PbCd7S8 (Amm2) / HSE06 (remark: doubtful: it includes the strain energy of another functional's geometry) / formation energy -0.67 eV/atom
La<sub>3</sub>Fe<sub>2</sub>N<sub>3</sub>P<sub>2</sub> (#139) / r²SCAN / lattice parameter a 3.793 Å / cell parameter along the c axis 21.26 Å / crystallographic density D<sub>x</sub> 6.868 g/cm³ / nearest-neighbor distance averaged over all atoms 2.171 Å / minimum nearest-neighbour distance 1.722 Å
Au<sub>3</sub>Ag<sub>2</sub>Sn<sub>3</sub> (#193), (11-20) face, 8.2 Å film / PBEsol (remark: doubtful: the cells may differ in a second way, such as a distortion that only some of them made, so their differences needn't come from the stated change) / density of states N(E) averaged over approximately E<sub>F</sub> ± 0.2 eV 0.345 states/eV per atom
MoSi2-type Ti<sub>2</sub>Pd, Lu substituting for Ti, 1 in 18 / WC / density of states N(E) averaged over approximately E<sub>F</sub> ± 0.4 eV 0.813 states/eV per atom
Ta5Mo4Co (P4/mmm), (110) surface, 6.8 Å film / MACE-MPA-0 (machine-learned potential) / surface energy 2.62 J m⁻²
Ga2NAs (R3m), neutral Ga-on-As antisite, 28-atom cell, from the pure elements / LAK (remark: doubtful: it includes the strain energy of another functional's geometry) / formation energy E<sub>f</sub> 1.36 eV
Mo<sub>2</sub>CrRuN<sub>4</sub> (#164), (10-10) face, 9.7 Å film / r²SCAN / density of states N(E) averaged over approximately E<sub>F</sub> ± 0.2 eV 0.456 states/eV per atom / DOS spin polarization near E<sub>F</sub> 9.71 % / max. atomic spin moment m<sub>s</sub> 2.389 μ_B
Ge<sub>7</sub>SiC<sub>4</sub> (#156), neutral Si antisite on the Ge site (site 3 of 7), 36-atom cell / HISS / density of states N(E) averaged over approximately E<sub>F</sub> ± 0.4 eV 0.117 states/eV per atom
Fe11CoB4 (Pm) / r²SCAN / magnetization M 1.73 μB/atom
Pd<sub>2</sub>InGa<sub>2</sub> (#8) / r²SCAN / density of states N(E) averaged over approximately E<sub>F</sub> ± 0.4 eV 0.253 states/eV per atom / mixing enthalpy with respect to P-3m1 Pd<sub>2</sub>In<sub>3</sub> and P-3m1 Pd<sub>2</sub>Ga<sub>3</sub> 15.48 meV/atom
L12 Pt3Sn (Pm-3m), Ge substituting for Pt, 1 in 24 / r²SCAN / density of states N(E) averaged over approximately E<sub>F</sub> ± 0.4 eV 0.394 states/eV per atom
ZrMoO4 (I41/amd) / r²SCAN / magnetization M 0.33 μB/atom